{"formula": "uncovered (111) face of rhodium", "case": "surface Rh atom (bonded to 9 Rh, and to N and Ta of the adsorbate; 0.3 Å above the adsorbate-free surface's top heavy atom) beside intact adsorbed Ta(NMe2)5, surface coverage 1.01 nm⁻²", "xc": "RPBE ΔSCF on r²SCAN+rVV10 geometries", "remark": "its lab check passed, but had no case like this; at best metastable, as a reacted form is lower", "Rh 3d5/2 core-level binding energy (CLBE, Fermi-level reference, aligned to one measured peak) [eV]": 307.21, "binding energy offset of the rhodium 3d5/2 photoemission peak from the substrate's own peak [eV]": -0.01}